When the band of the Si-Cl stretch of Cl bonded to Si (2 modes per cell) at the reacting site after the step SiH2Cl2(g) → SiH2Cl* + Cl* (at an adatom and the nearest rest atom (bare Si and bare Si)) on clean Si(111)-2×2 with adatoms (computational cell 1.5 nm² in area) is calculated with DFT-PBEsol (remark: not checked against measurements; the product may have lower forms), the infrared intensity per cell for polarization perpendicular to the surface is 69 km/mol.
We ran rev-vdW-DF2 on the band of the symmetric C-H stretch of CH3 bonded to O (2 modes per cell) at the reacting site after the step O-H* + SiPh(OMe)3 → O-SiPh(OMe)2* + MeOH on amorphous SiO₂ with 4.1 OH/nm² (computational cell 1.5 nm² in area) (remark: not checked against measurements; one small patch, and a learned potential made the glass; the product may have lower forms) and found that its infrared intensity per cell for polarization perpendicular to the surface is 24 km/mol.